Calculated properties

Within hybrid DFT (HSE06), near-interfacial Ga_i defect in an a-Al$_2$O$_3$/a-InGa$_3$Zn$_2$O$_8$ stack (1.8 Å into the amorphous InGa3Zn2O8 from interface 1, bonded to 4 O at charge +3, bonded to 3 O + 1 Zn at charge +1) (remark: one site in one model; includes a wider rearrangement of the stack; not converged with the cell's size; an unsure charge correction; its depth differs with its charge; this method missed its lab check) is found to have a U_eff (q = +2) of -1.18 eV. Within DFT (r2SCAN), an O atom (bonded to 1 In and 2 Ga; 3.41 Å from the defect) at interstitial H (charge +1; as a hydroxyl; nearest metals In at 2.6 Å, Ga at 2.6 Å, In at 2.7 Å, In at 2.8 Å and In at 3.5 Å) in non-crystalline In-Ga oxide of metal composition In:Ga = 2:1 (remark: not checked against measurements; a learned potential made the glass; without the cell's charged background, about 0.2 eV higher per unit of positive charge; with the core hole its sign may differ) is found to have an initial-state O 1s core-level binding energy shift relative to the O average in the defect-free film of -0.22 eV and an initial-state chemical shift of the O 1s XPS binding energy from the same atom's defect-free value of -0.03 eV. A freestanding [0001]-oriented nanowire, 1.24 nm in diameter, of palladium silicide in P-62m, hexagonal (30 atoms per repeat, as Pd20Si10, 300 K, current along the wire) was studied in DFT (r2SCAN) (remark: not checked against measurements), where its ballistic conductance G$_b$ with E$_F$ shifted by -0.2 eV equals 7.89 G₀, its ballistic conductance G$_b$ with E$_F$ shifted by -0.1 eV equals 6.78 G₀, its ballistic conductance G$_b$ with E$_F$ shifted by +0.1 eV equals 4.22 G₀ and its ballistic conductance G$_b$ with E$_F$ shifted by +0.2 eV equals 5.29 G₀. The reaction AlCl3(g) → AlCl2* + Cl* (dissociative adsorption; AlCl2 goes to the N atom and Cl to the Al atom) at two top atoms that face each other across a trough (bare Al and bare N) on bare AlN (10-10) surface (1.23 nm² cell) was studied in r²SCAN+rVV10 (remark: not checked against measurements), where its initial-state adsorption energy ΔE$_{ads}$ (negative if energetically favourable) equals -4.31 eV and its reaction energy ΔE (separated reactants → product) equals -4.13 eV.